According to PET-OMAD-S (machine-learned potential), TiVCSi in P-3m1, #164 has a V/N of 11.8 Å³ per atom.
At the vdW-DF3-opt1 level, cubic SnTe ([001] axis strained uniaxially by -1.5%) (remark: without LO-TO splitting) shows a highest Γ-point phonon frequency of 35 cm-1. Measurements on unstrained SnTe (rock salt, Fm-3m) find a zone-centre TO phonon of 3.2 meV (4 K).
According to HSE, LaLuScCu3 in I4/mmm, #139 has an enthalpy of formation of -0.21 eV per atom.
At the optB86b-vdW level, Rh7Al in Fm-3m shows a ν_VRH of 0.266, a longitudinal sound speed in the polycrystalline material of 6.309 km/s, an aggregate shear-wave velocity VS of 3.564 km/s and a θD^el of 493.2 K.